Simulation summary

crystal & symmetry & case & method & remark & result \\
\hline
Al2 Mg1 O4 & Fd-3m, no. 227 & spinel lattice, stretched along [110], with transverse and shear stresses relaxed & DFT (r2SCAN) & past the first instability in r2SCAN & lowest vibrational frequency of a small supercell strained 17.5% in tension (rigid translations removed, imaginary shown as negative) -3.99 THz; lowest vibrational frequency of a small supercell strained 27.5% in tension (rigid translations removed, imaginary shown as negative) -8.68 THz \\
Al2 Cu1 & I4/mcm, no. 140 & C16 crystal, shear plane (011), shear direction [11-1], cell otherwise free to relax & DFT (r2SCAN) & - & minimum phonon frequency over q-points commensurate with a small supercell at a shear strain of 21% (excluding acoustic modes at Γ, imaginary given as negative) 1.22 THz \\
Al2 Pt1 & Fm-3m, no. 225 & fluorite type, negative pressure of −2 GPa, shear on (001) toward [110], other stresses free to relax, stress and strain taken from the dilated cell & DFT (r2SCAN) & past the first instability in r2SCAN & minimum phonon frequency over q-points commensurate with a small supercell at a shear strain of 14% (excluding acoustic modes at Γ, imaginary given as negative) -1.13 THz; minimum phonon frequency over q-points commensurate with a small supercell at a shear strain of 17.5% (excluding acoustic modes at Γ, imaginary given as negative) -1.68 THz; minimum phonon frequency over q-points commensurate with a small supercell at a shear strain of 28% (excluding acoustic modes at Γ, imaginary given as negative) -2.34 THz; minimum phonon frequency over q-points commensurate with a small supercell at a shear strain of 42% (excluding acoustic modes at Γ, imaginary given as negative) -3.22 THz \\
C1 W1 & P-6m2, no. 187 & WC-type, [2-1-10] tension under a constant hydrostatic pressure of 4 GPa, other stress components relaxed, stress and strain relative to the hydrostatic state & DFT (r2SCAN) & - & lowest vibrational frequency of a small supercell strained 20% in tension (rigid translations removed, imaginary shown as negative) 3.49 THz \\
Ga1 Sb1 & F-43m, no. 216 & isotropic in-plane tensile strain, (110) orientation, out-of-plane lattice spacing optimized & DFT (r2SCAN) & - & lowest phonon frequency at 14% biaxial strain (small-supercell wavevectors, translational modes excluded, negative if imaginary) 1.10 THz \\
TaAl3 & I4/mmm & D022 structure, under a constant hydrostatic tension of 2 GPa, in tension along [001], other stresses relaxed, stress and strain counted from the hydrostatic state & DFT (r2SCAN) & past the first instability in r2SCAN & lowest vibrational frequency of a small supercell strained 15% in tension (rigid translations removed, imaginary shown as negative) -0.30 THz; lowest vibrational frequency of a small supercell strained 17.5% in tension (rigid translations removed, imaginary shown as negative) -1.50 THz; lowest vibrational frequency of a small supercell strained 20% in tension (rigid translations removed, imaginary shown as negative) -2.13 THz \\
Ru1 Si1 & Pm-3m, no. 221 & under (110)[1-10] shear, all other stress components relaxed & DFT (r2SCAN) & past the first instability in r2SCAN & minimum phonon frequency over q-points commensurate with a small supercell at a shear strain of 14% (excluding acoustic modes at Γ, imaginary given as negative) -2.41 THz \\
Al1 Co1 & Pm-3m, no. 221 & isotropic in-plane tensile strain, (110) orientation, out-of-plane lattice spacing optimized & DFT (r2SCAN) & run without spin, though a magnetic state lies lower at the highest stress & lowest phonon frequency at 12% biaxial strain (small-supercell wavevectors, translational modes excluded, negative if imaginary) 1.89 THz \\
Co & P6_3/mmc, no. 194 & under (11-22)[11-2-3] shear, all other stress components relaxed & DFT (PBEsol) & - & minimum phonon frequency over q-points commensurate with a small supercell at a shear strain of 10.5% (excluding acoustic modes at Γ, imaginary given as negative) 3.31 THz \\
Ni & Fm-3m & in tension along [211], other stresses relaxed & DFT (PBEsol) & past the first instability in PBEsol & lowest vibrational frequency of a small supercell strained 10% in tension (rigid translations removed, imaginary shown as negative) 1.49 THz; lowest vibrational frequency of a small supercell strained 12.5% in tension (rigid translations removed, imaginary shown as negative) -1.49 THz; lowest vibrational frequency of a small supercell strained 15% in tension (rigid translations removed, imaginary shown as negative) -2.47 THz \\
Al3 Nb1 & I4/mmm, no. 139 & D0_22, constant P = 8 GPa, tension ∥ [001], other stress components relaxed, stress and strain relative to the hydrostatically compressed cell & DFT (r2SCAN) & - & lowest vibrational frequency of a small supercell strained 15% in tension (rigid translations removed, imaginary shown as negative) 2.20 THz; lowest vibrational frequency of a small supercell strained 17.5% in tension (rigid translations removed, imaginary shown as negative) 0.31 THz \\
Pd2 Si1 & P-62m, no. 189 & Fe2P prototype, fully relaxed shear in the (0001)[-12-10] slip system & DFT (r2SCAN) & - & min. optical phonon freq. (Γ point, 14% shear strain, imaginary if < 0) 1.02 THz \\